DFT results

Crystal, Space group, System, Theory, Remark, Result
h-BN, -, "nitrogen vacancy complexed with a magnesium-for-boron substitution, at the measured lattice, charge +1, spin 1/2, about Cs symmetry, nucleus: Mg with 3 N at 1.98 to 2.19 Å, part of the defect, 1.98 Å from the atom with the most spin", DD-PBE0 on HSE06 geometries, the isotropic part lacks core polarization, isotropic ²⁵Mg hyperfine coupling a 11.7 MHz; axial ²⁵Mg hyperfine coupling b (A∥ = a + 2b) -0.91 MHz
InAl₃As₄, P-43m, "lead-for-indium substitution, chemically ordered alloy", r²SCAN with HSE06 band edges, such peaks were too low in GaN; this method missed its lab check on levels, emission peak if radiative (hole capture at charge 0) 1.30 eV
Ru, Fm-3m, "in biaxial tension in (110), equal strains in the plane, free along its normal", r²SCAN, -, mean in-plane true stress (at 0.8% biaxial strain) 5.45 GPa; mean in-plane true stress (at 2% biaxial strain) 12.9 GPa
bare ZrO₂(-111) (monoclinic), -, "reaction Ti(OiPr)4 → Ti(OiPr)3* + OiPr* (dissociative adsorption), simulation cell of area 1.33 nm²", rev-vdW-DF2//r²SCAN+rVV10, r2SCAN+rVV10 missed its lab check on barriers; a higher saddle may lie on the way; the saddle covers only a later part of the step; the saddle covers only part of the step, reverse barrier 0.41 eV
β-phase Si₃N₄(0001) with F and NH densities of 6.0 and 6.0 per nm², -, "Hf atom (bonded to 4 O, and to F of the surface) of intact adsorbed Hf(OMe)4, areal coverage of 0.67 per square nanometer", HSE06 ΔSCF on r²SCAN+rVV10 geometries, "its lab check passed, but had no case like this; its calibration, in a metal, may not carry over; at best metastable, as a reacted form is lower; less sure for a transition metal in a compound", "core-level Hf 4f7/2 binding energy (from the vacuum level of the adsorbate-free surface, calibrated to one measured line) 21.41 eV"
9.7 nm⁻² geminal-silanol α-quartz SiO₂(0001) modified by 0.7 nm⁻² HF, -, "recoil ejection of H2O from the surface, kick to the intact H₂O along the outward normal, no covalent anchoring, O sitting 0.68 Å lower than the highest atom, cell area 1.44 nm², 0 K", r²SCAN, -, mean O-H bond length within the group (before the kick) 0.96 Å; O-H distance at its nearest contact with the surface (before the kick) 1.71 Å; total Bader charge of the group (before the kick) 0.02 e; Bader charge of the kicked O (before the kick) -1.30 e
XeF₂/In₀.₅Ga₀.₅As(110) adsorption system with a bare substrate, -, "coverage 0.69 per nm², reacted: split into Xe (unbound), F (on Ga) and F (on As), 2 Xe-F bonds opened", RPBE-D3//r²SCAN+rVV10, the same calculation in r2SCAN+rVV10 missed its lab check; the alloy is an ordered stand-in; other products may be lower, reactive adsorption energy from the gas (negative if exothermic) -4.63 eV
silver at the coincidence interface joining Mo(110) to a graphene bilayer, -, "substitution at the most open Mo site, coverage one solute per 1.12 nm², 16:22 surface-cell coincidence, twist 6.2°, graphene strained -0.1%/-2.6%", r²SCAN+rVV10, "not checked against measurements; an idealized interface, with no sites tried inside the graphene", segregation energy from a substitutional site in bulk Mo (negative if bound) -1.38 eV
W(110) with 0.9×10¹⁴ cm⁻² F adsorbed on the terrace, -, "etch step *WOF2 + *F → WOF3(g) (the W is an adatom, and takes F from the terrace), cell area 1.13 nm²", transition-state theory on r²SCAN+rVV10, not checked against measurements; the products lie above the transition state; the saddle may be that of another motion, log10 of the rate constant of crossing the barrier in s⁻¹ (25 °C) 0.3; log10 of the rate constant of crossing the barrier in s⁻¹ (250 °C) 6.0; log10 of the rate constant of crossing the barrier in s⁻¹ (600 °C) 9.1
GaN, -, "nitrogen self-interstitial complexed with a scandium-for-gallium substitution, spin state with total moment 1 μB for defect charge +2 and 2 μB for defect charge +1", r²SCAN, one charge would lose its carrier to a band; from an extrapolated curve; such values missed their lab check, "relaxation energy (charge +2, from the geometry of charge +1) 0.74 eV; Huang Rhys factor (charge +2, from the geometry of charge +1) 17"
amorphous oxide of In and Zn in the atomic ratio 1:1, -, "O atom (bonded to 1 In and 3 Zn at 1.88 to 2.13 Å), defect-free quenched configuration #7", HSE06 on r²SCAN geometries, such values missed their lab check; a learned potential made the glass, quadrupole coupling C_Q of ¹⁷O -1.89 MHz
the product complex of the gas-phase ligand exchange Mo(CH2CHCH2)Cp(CO)2 + TiCl4 → MoCpCl(CO)2 + Ti(CH2CHCH2)Cl3, -, singlet, ωB97X-D3(BJ), -, Ti-C distance (bond that the reaction forms) 2.09 Å; Ti-C Mayer bond order (bond that the reaction forms) 1.69